Calculated properties

| Formula | Symmetry | Theory | Magnetization M [μB per atom] |
|---|---|---|---|
| Zn3TeO6 | R3 | r²SCAN | 0.00 |
| tetragonal Th₂N₂ClF | P4mm, tetragonal | r2SCAN+rVV10 | 0.00 |
| tetragonal LiAuAl₂Te₄ | I4̄, tetragonal | r²SCAN | 0.00 |
| YNi2Be2 | I4/mmm | r2SCAN+rVV10 | 0.00 |
| rhombohedral Sr₂Mg₁₅Hg₂ | R3̄m, rhombohedral | r²SCAN | 0.00 |
| monoclinic Zn₂Sb₃Br | C2/c, monoclinic | HSE06 | 0.00 |
| trigonal CaCd₂Br₆ | P3̄1m, trigonal | r2SCAN+rVV10 | 0.00 |
| tetragonal Cs₂GeCl₂F₄ | I4/mmm, tetragonal | r2SCAN+rVV10 | 0.00 |
| orthorhombic CaAuCd | Pnma, orthorhombic | r²SCAN | 0.00 |
| tetragonal CaNiC₂ | P4/mmm, tetragonal | r²SCAN | 0.00 |
| rhombohedral CsScO₂ | R3m, rhombohedral | PBEsol | 0.00 |
| tetragonal CdZnS₂ | P4̄m2, tetragonal | r²SCAN | 0.00 |
| rhombohedral CaMgC₃P | R3̄m, rhombohedral | r2SCAN+rVV10 | 0.00 |
| orthorhombic SnGeS₂ | Pmc2₁, orthorhombic | HSE06 | 0.00 |
| LuNi2In | Fm-3m | r²SCAN | 0.00 |
| cubic Ba₂YPaO₆ | Fm3̄m, cubic | r2SCAN+rVV10 | 0.00 |